Computed values

GGA-PBEsol predicts that Cu diffusion along the coincidence interface of Rh(111) with Ti-terminated TiN(111) (matched at 16:13 surface cells, rotated by 13.9°, TiN strained by -0.4% and -0.4%) (remark: the same calculation in r2SCAN missed its lab check; an idealized interface; metastable, as the host can rebuild around the defect) has a relative energy of the substitutional Cu–vacancy pair on Rh sites, referenced to the most stable Cu state there of 1.48 eV.